crystal	space group	case	theory	remark	result
SrIn	Fdd2, #43	-	r²SCAN + SOC	The undoped crystal's own electrons and holes change the coefficient by 10 μV/K or more up to 10²⁰ per cm³ at 300 K, up to 10²¹ at 600 K and up to 10²¹ at 900 K, and the second set's often at heavier doping and lower temperature too. Those values, of which some even have their sign reversed, hang on the overlap, and on giving electrons and holes the same relaxation time. r2SCAN can close a real gap. HSE06 gives these bands no gap	intrinsic carrier concentration at room temperature 1.5e+20 per cm³; intrinsic carrier concentration at 600 K 2.4e+20 per cm³; intrinsic carrier concentration at 900 K 3.7e+20 per cm³
Li₆AsS₅I	Cc, #9	-	DFT (r2SCAN)	-	electronic part of the relative permittivity (εel) 3.98; ionic dielectric constant 3.74; refr. index 2.00; birefringence 0.021; sub-bandgap reflectance 0.111; electronic polarizability αe 32.0 Å³ per formula unit
PrBi₂O₄Br	P4/mmm, #123	for T = 300 K	DFT (r2SCAN)	-	lattice thermal conductivity (kL) 5.7 W/(m·K); isotope-pure lattice thermal conductivity (LTC) 5.8 W/(m·K); phonon thermal conductivity κph in grains of size 100 nm 4.2 W/(m·K); lattice thermal diffusivity αL 2.9 mm²/s; volumetric specific heat at constant volume 1.96 MJ/(m³ K); anharmonic linewidth/frequency (heat-capacity-weighted, %) 3.1
VGe₂	P6₂22, #180	-	DFT (r2SCAN)	-	average self-force constant of V 164 N/m; average self-force constant of Ge 145 N/m
HgBeS₂	Pna2₁, #33	-	DFT (r2SCAN)	-	Raman shift of the strongest line 293 cm-1; percent of the area under the Raman spectrum due to the strongest band 54; Raman efficiency of the strongest peak 1800 ×10⁻⁹ per cm per sr; total Raman scattering efficiency S 3400 ×10⁻⁹ per cm per sr; mean optical dielectric constant 6.55
Na2MgSiO4	Pc	-	DFT (r2SCAN)	-	Na root mean square displacement (1D RMSD) at 298 K 0.114 Å; Mg root mean square displacement (1D RMSD) at 298 K 0.083 Å; Si root mean square displacement (1D RMSD) at 298 K 0.073 Å; O root mean square displacement (1D RMSD) at 298 K 0.098 Å
SrCuSn2	Cmcm	-	DFT (r2SCAN)	-	maximum phonon wavenumber 203 cm-1; average phonon frequency ⟨ω⟩ 110 cm-1; Debye temp. (from avg. phonon frequency) 211 K; widest gap in the phonon density of states 6 cm-1; zero-point energy (ZPE) 20.5 meV/atom; specific heat cv at 298 K 0.250 J g⁻¹ K⁻¹
CrP2Se6	R3	at 300 K	r²SCAN+rVV10	-	frequency ω at which the normalized cumulative κL reaches 50% 36 cm-1; frequency ω at which the normalized cumulative κL reaches 90% 92 cm-1
AgFeV₂O₇	P1̄, #2	for T = 300 K	r²SCAN+U	-	phonon frequency below which 50% of the heat is carried for a grain size of 100 nm 95 cm-1; phonon frequency below which 90% of the heat is carried for a grain size of 100 nm 344 cm-1
AgCuAs2O6	C2/c	-	DFT (r2SCAN)	-	lattice vibrational free energy at 50 K 62 meV/atom; lattice vibrational free energy at 100 K 58 meV/atom; lattice vibrational free energy at 200 K 43 meV/atom; lattice vibrational free energy at 298 K 20 meV/atom; lattice vibrational free energy at 600 K -87 meV/atom; lattice vibrational free energy at 1000 K -284 meV/atom
zincblende MgS	-	-	DFT (r2SCAN)	-	effective LO phonon energy ħω_LO 54 meV
Mg₆NiO₈	Fm3̄m, #225	-	r²SCAN+U	-	highest polar LO phonon frequency 688 cm-1
double perovskite Sr₂TbRuO₆	-	for T = 300 K	DFT (r2SCAN)	-	lattice thermal conductivity (kL) 3.1 W/(m·K); isotope-pure lattice thermal conductivity (LTC) 3.1 W/(m·K); phonon thermal conductivity κph in grains of size 100 nm 2.3 W/(m·K); lattice thermal diffusivity αL 1.3 mm²/s; volumetric specific heat at constant volume 2.46 MJ/(m³ K); anharmonic linewidth/frequency (heat-capacity-weighted, %) 2.9
Y₆WO₁₂	R3̄, #148	for T = 600 K	DFT (r2SCAN)	-	lattice thermal conductivity (kL) 2.5 W/(m·K); isotope-pure lattice thermal conductivity (LTC) 2.5 W/(m·K); phonon thermal conductivity κph in grains of size 100 nm 2.1 W/(m·K); lattice thermal diffusivity αL 0.89 mm²/s; volumetric specific heat at constant volume 2.87 MJ/(m³ K); anharmonic linewidth/frequency (heat-capacity-weighted, %) 5.5
SrGaAlS4	P4/nbm	-	DFT (r2SCAN)	-	volume per atom 23.8 A^3/atom
Th2AlH4	I4/mcm	holes	HSE06 + SOC	-	S (900 K, doping 1e+18 cm⁻³) 7 μV K⁻¹; S (900 K, doping 1e+19 cm⁻³) 7 μV K⁻¹; S (900 K, doping 1e+20 cm⁻³) 8 μV K⁻¹; S (900 K, doping 1e+21 cm⁻³) 8 μV K⁻¹